DFT results

When γ-P3N5 (Imm2) is calculated with AM05 (remark: doubtful: it includes the strain energy of another functional's geometry), the enthalpy of formation is -0.32 eV atom⁻¹. As measured, P3N5 (phase not stated) has a formation enthalpy of -71.4 kcal/mol (298 K).